{"compound": "α-cristobalite SiO2(101) with 4.9 single silanols per nm²", "system": "surface O atom (bonded to H and Si, and to Al of the adsorbate; donating an H bond to O; level with the adsorbate-free surface's top heavy atom) beside intact adsorbed Al(iPr)3, coverage 0.61 per nm²", "method": "r2SCAN ΔSCF on r2SCAN+rVV10 geometries", "remark": "its lab check passed, but had no case like this", "O 1s core ionization energy (relative to the vacuum level of the surface with no adsorbate, calibrated using one experimental peak) [eV]": 539.30, "O 1s BE shift from the substrate signal [eV]": 1.32, "O 1s BE shift from the substrate line (initial-state part only) [eV]": 1.18, "O 1s core-level shift from the substrate line (final-state part only) [eV]": 0.14}
{"compound": "Si", "system": "Sn_Si–Ga_Si, lowest-energy structure taken separately for each charge", "method": "DD-r2SCAN", "relaxation volume in charge state 0 [Å^3]": 14.4, "strain derivative of the formation energy in charge state 0 under tensile biaxial strain in the (001) plane [meV/%]": -112, "minimum ∂E_form/∂ε over orientations, uniaxial tension along [110] with lateral relaxation, charge state 0 [meV/%]": -80, "highest slope of formation energy vs. tensile strain among defect orientations, uniaxial stress along [110], charge 0 [meV/%]": -25}
{"compound": "freestanding (101)-oriented HfO₂ thin film 4 cation layers thick, cut from the ferroelectric orthorhombic Pca2_1 phase", "system": "polar along c, each face carrying 3 H₂O per 36 Å² cell, with 1 H⁺ fewer on the positive face and 1 more on the negative face", "method": "one-shot HSE06 on r2SCAN+rVV10 orbitals and geometries", "remark": "not checked against measurements; the bare film is only metastable", "H₂O adsorption energy per cell relative to the bare film (negative = favorable) [eV]": -8.292}
{"compound": "the gas-phase ligand exchange WOF4 + TiCl4 → WOClF3 + TiCl3F", "method": "ωB97M-V on a saddle from the learned potential OrbMol-v2", "remark": "not checked against measurements; DFT didn't confirm this saddle", "electronic energy of the transition state for step 2 of 2 on the singlet pathway relative to the separated reactants [kJ mol⁻¹]": -22.0}
{"compound": "gallium nitride (GaN)", "system": "Sc_Ga–F_N, lowest-energy structure taken separately for each charge", "method": "HSE06", "remark": "not checked against measurements", "CTL (+2/0) referenced to the valence band edge, cell volume changed hydrostatically by -1.5% [eV]": 2.582, "CTL (+2/0) referenced to the valence band edge, cell volume changed hydrostatically by +1.5% [eV]": 2.605, "defect level E(+2/0) − Ev, (001) biaxial strain of -2% [eV]": 2.365, "thermodynamic transition level (+2/0) relative to the valence band maximum, uniaxial stress along [100] giving -1% strain, energetically preferred orientation [eV]": 2.512, "thermodynamic transition level (+2/0) relative to the valence band maximum, uniaxial stress along [100] giving +1% strain, energetically preferred orientation [eV]": 2.584}
{"compound": "aqueous cleavage of the Si-H bond of Si-H on the dimer of a nine-atom cage cut from Si(100) and capped with H (a cluster model of silicon) by F⁻ with NH4⁺", "system": "direct mechanism without adduct formation, not the lowest-energy route found, 3 extra explicit waters, 1 mol L⁻¹ pre-associated etchant", "method": "ωB97M-V/C-PCM//B3LYP-D4", "remark": "this method missed its lab check", "activation free energy at 25 °C (largest rise from the reactants or any earlier minimum) [kJ mol⁻¹]": 132.9}
{"compound": "isolated N atom on free-standing graphene containing a 21.8° tilt GB composed of five- and seven-membered rings", "system": "as landed", "method": "r2SCAN+rVV10", "remark": "bonds of the sheet break open", "distance d from the membrane midplane [Å]": 1.04, "N Bader charge [e]": -1.14, "m_N within the PAW augmentation sphere [Bohr magnetons]": 0.41, "minimum interatomic distance d_min between guest nitrogen and the sheet's carbon [Å]": 1.35, "maximum displacement of the membrane atoms [Å]": 1.06, "total magnetic moment [Bohr magnetons]": 1}
{"compound": "TiN(111) slab capped by a complete layer of NH in place of the next N plane", "system": "surface N atom (bonded to 3 Ti, and to Ta of the adsorbate; 0.2 Å above the adsorbate-free surface's top heavy atom) beside the adsorbed product of the step N-H* + Ta(NMe2)5 → N-Ta(NMe2)4* + HNMe2, areal coverage of 1.08 per square nanometer", "method": "r2SCAN ΔSCF on r2SCAN+rVV10 geometries", "remark": "its lab check passed, but had no case like this; an idealized termination; the product may have lower forms", "N 1s core-level binding energy relative to EF (calibrated against one experimental peak) [eV]": 396.46, "N 1s BE shift from the substrate signal [eV]": -0.76, "N 1s BE shift from the substrate line (initial-state part only) [eV]": -0.91, "N 1s core-level shift from the substrate line (final-state part only) [eV]": 0.15}
{"compound": "monoclinic ZrO₂", "space_group": "P2₁/c", "system": "Si_Zr–C_O, charge -1, spin 1/2, on the O site with 4 Zr at a mean 2.21 Å, about C1 symmetry, nucleus: O with 3 Zr at 2.03 to 2.13 Å, 2.71 Å from the atom with the most spin", "method": "PBEsol on HSE06 geometries", "remark": "this charge is never the stable one", "isotropic ¹⁷O hyperfine constant A_iso [MHz]": -6.80, "A_dip(¹⁷O) (A∥ = A_iso + 2A_dip) [MHz]": -2.64, "electric quadrupole interaction constant eQV_zz/h of O-17 [MHz]": -1.14, "site spin magnetisation (Voronoi-cell integration) [electrons]": 0.019}
{"compound": "Si on C's site near the interface of SiO2 on 4H-SiC(11-20)", "system": "2.0 Å into the 4H-SiC from interface 1, at a site bonded to 4 Si", "method": "HSE06", "remark": "one site in one model; this method missed its lab check", "C1̄3 A_iso for the atom with the most unpaired spin in the -1 charge state [MHz]": 54.8}
{"compound": "rutile TiO₂", "system": "point defect Ir_Ti, net magnetization 3 μB (q = +2), 2 μB (q = +1)", "method": "DD-r2SCAN", "remark": "depends on the cell's size", "configuration coordinate displacement ΔQ for the +2/+1 transition [amu^½ Å]": 1.59, "maximum ionic displacement between the +2 and +1 charge states [Å]": 0.09}
{"compound": "reactant complex of the gas-phase oxidative addition Rh(MeCp) + HBr → RhH(MeCp)Br", "system": "triplet multiplicity", "method": "ωB97X-D3(BJ)", "interatomic distance R(Br-H) for the bond cleaved during the reaction [Å]": 1.43, "Mayer bond order for the bromine–hydrogen bond that undergoes cleavage in the reaction": 0.94, "Rh–Br distance (bond formed in the reaction) [Å]": 2.51, "Mayer bond index of the Rh-Br bond that the reaction creates": 0.43, "Rh–H distance (bond formed in the reaction) [Å]": 3.24, "Mayer bond index of the Rh-H bond that the reaction creates": 0.00}
{"compound": "gaseous Mo(EtCp)(CO)", "system": "name: carbonyl(ethylcyclopentadienyl)molybdenum", "method": "G0W0@ωB97X-D3(BJ)//ωB97X-D3(BJ)", "remark": "not checked against measurements", "ionisation energy of occupied level 7, counted from the highest, degenerate levels grouped [eV]": 12.3, "ionisation energy of occupied level 8, counted from the highest, degenerate levels grouped [eV]": 12.8, "ionisation energy of occupied level 9, counted from the highest, degenerate levels grouped [eV]": 13.3, "ionisation energy of occupied level 10, counted from the highest, degenerate levels grouped [eV]": 13.6, "ionisation energy of occupied level 11, counted from the highest, degenerate levels grouped [eV]": 13.7, "ionisation energy of occupied level 12, counted from the highest, degenerate levels grouped [eV]": 13.7}
{"compound": "a-InGaZnO₄ at a low density of 5.53 g/cm³", "system": "Ga atom (bonded to 4 O; 2.82 Å from the defect) at interstitial H (charge +1; as a hydroxyl; nearest metals Ga at 2.3 Å, Zn at 2.3 Å, Zn at 2.7 Å, Ga at 2.8 Å and In at 3.0 Å)", "method": "HSE06 on r2SCAN geometries", "remark": "such values missed their lab check; a learned potential made the glass", "gallium-71 quadrupolar coupling C_Q [MHz]": 15.9}
{"compound": "Sb at the Σ9 symmetric tilt boundary with GB plane (221) and tilt axis [11̄0] in bcc Mo", "system": "0.89 nm² per solute atom", "method": "r2SCAN", "remark": "not checked against measurements", "E(solute at its as-cleaved free-surface site) − E(solute on a substitutional site in bulk Mo) [eV]": -2.71}
{"compound": "a CuInP2S6-type monolayer of CuLaP2S6", "system": "uniform polarization reversal at fixed lattice, starting with the dipole pointing down, s is the path length over all atoms", "method": "r2SCAN+rVV10", "remark": "not checked against measurements", "energy change from the starting configuration at s = 0.28 Å [meV per 10-atom cell]": 28.3, "energy change from the starting configuration at s = 0.56 Å [meV per 10-atom cell]": 92.4, "energy change from the starting configuration at s = 0.84 Å [meV per 10-atom cell]": 166.3, "energy change from the starting configuration at s = 1.14 Å [meV per 10-atom cell]": 216.4, "energy change from the starting configuration at s = 1.43 Å [meV per 10-atom cell]": 229.1, "energy change from the starting configuration at s = 1.7 Å [meV per 10-atom cell]": 228.5}
{"compound": "a-In-Zn-O (cation ratio In:Zn = 1:5)", "system": "Zn atom (bonded to 4 O; 3.52 Å from the defect) at an O vacancy holding two H (charge 0; as two H on metals; the missing O was bonded to 4 Zn; nearest metals Zn at 1.9 Å, Zn at 1.9 Å, Zn at 2.3 Å, Zn at 2.4 Å and Zn at 3.1 Å)", "method": "r2SCAN", "remark": "not checked against measurements; a learned potential made the glass; with the core hole its sign may differ", "ΔEB(Zn 1s, initial state) with respect to the pristine-film Zn average [eV]": -0.31, "initial-state contribution to the Zn 1s binding energy shift, referenced to the same atom with no defect present [eV]": -0.20}
{"compound": "one Nb atom on free-standing monolayer 1T-PtSe2 with one Pt vacancy", "method": "HSE06+rVV10 on r2SCAN+rVV10 geometries", "remark": "not checked against measurements; may not be converged; a trap on the path costs more to leave; from below, a trap on the path costs more to leave", "through-sheet diffusion barrier from above, starting at the landing site [eV]": 0.52, "ΔE‡ for upward passage through the sheet, relative to the landing site on the lower face [eV]": 4.40}
{"compound": "the aqueous equilibrium [Pd(C2O4)(H2O)2] ⇌ [Pd(C2O4)(OH)(H2O)]⁻ + H⁺", "system": "ligand, in any protonation state: oxalate", "method": "ωB97M-V/SMD//B3LYP-D4 with 12 explicit outer waters", "remark": "this method missed its lab check; the method's mean absolute error on like measurements is 1.6 log units", "acid ionization constant (pK_a) at 25 °C": 7.9, "standard molar Gibbs energy of reaction at 25 °C [kJ mol⁻¹]": 45.2}
{"compound": "the gas-phase dissociative ionization e⁻ + Mo(vtms)(CO)5 → Mo(CO)5 + SiMe3(vinyl)⁺ + 2 e⁻", "system": "vtms: vinyltrimethylsilane", "method": "PBE0-D3(BJ)//ωB97X-D3(BJ)", "remark": "not checked against measurements", "thermodynamic energy threshold E_thr at 0 K [eV]": 10.15}
{"compound": "single F atom on freestanding 1L h-BN with one V_N defect", "system": "the relaxed defect's faces differ, one named the top side", "method": "RPBE-D3(0) on r2SCAN+rVV10 geometries", "remark": "r2SCAN+rVV10 missed the one such barrier measured; only between two bound sites, not for getting free; leaving the opening costs more; partly strain, at r2SCAN+rVV10's lattice constant", "Eb (from above, from the landing site) [eV]": 3.85, "ΔE‡ for passage from below, landing-site reference [eV]": 3.85}
{"compound": "the aqueous equilibrium [RhCl3(H2O)3] + Cl⁻ ⇌ [RhCl4(H2O)2]⁻ + H2O", "method": "PBE0-D3(BJ)/SMD//B3LYP-D4 with 12 explicit outer waters", "remark": "the same calculation in ωB97M-V/SMD missed its lab check; the method's mean absolute error on like measurements is 3.3 log units", "log₁₀ K_bind (25 °C)": -2.6}
{"compound": "YAG (Y₃Al₅O₁₂)", "system": "point defect Re_Y", "method": "r2SCAN with HSE06 band edges", "remark": "a charge may not be stable; the carriers may be the host's own", "max. stable charge state q [e]": 4}
{"compound": "a-In-Ga-O (cation ratio In:Ga = 1:5)", "system": "O atom (bonded to 3 Ga; 3.39 Å from the defect) at interstitial H (charge -1; as a hydroxyl; nearest metals Ga at 2.6 Å, In at 2.7 Å, Ga at 2.8 Å, Ga at 2.9 Å and Ga at 3.2 Å)", "method": "HSE06 on r2SCAN geometries", "remark": "such values missed their lab check; a learned potential made the glass; metals trap two of the electrons, and in HSE06 such forms are almost never as stable as charge +1; includes a lasting rearrangement of the glass", "NQCC C_Q for ¹⁷O [MHz]": 5.07}